Computed values

LiGaMo₄O₈ (space group F4̄3m, No. 216)
functional: r2SCAN
formation energy per atom: -1.90 eV/atom

ZrTe3 (space group P21/m)
functional: r²SCAN+rVV10
formation energy per atom: -0.83 eV/atom

PtAuInBi (space group P3m1, No. 156)
functional: r2SCAN
formation energy per atom: -0.30 eV/atom

SnSe (tin selenide) (space group R3̄m, No. 166)
functional: HSE06
formation energy per atom: -0.39 eV/atom
experiment: SnSe (Pnma): formation enthalpy -88.7 kJ/mol, or -0.46 eV/atom (298.15 K)

Tb₃ZrS₆ (space group Pnnm, No. 58)
functional: r²SCAN+rVV10
formation energy per atom: -2.29 eV/atom

Al₂Si₄O₁₀(O₂) (space group P1̄, No. 2)
functional: r²SCAN+rVV10
formation energy per atom: -2.90 eV/atom

CaPb5 (space group P-3m1)
functional: r2SCAN
formation energy per atom: -0.25 eV/atom

HfTeSe (space group P2/m, No. 10)
functional: r2SCAN
formation energy per atom: -1.28 eV/atom

Be₂SiC₂ (space group P4̄m2, No. 115)
functional: r2SCAN
formation energy per atom: -0.05 eV/atom

Ag₂Zn₂ThSiO₄(AsO₄)₂ (space group C2/c, No. 15)
functional: r2SCAN
formation energy per atom: -1.91 eV/atom

Sc₃GeSe₂ (space group Immm, No. 71)
functional: r2SCAN
formation energy per atom: -1.60 eV/atom

LuCuZn2Te4 (space group R3m)
functional: r²SCAN+rVV10
formation energy per atom: -0.67 eV/atom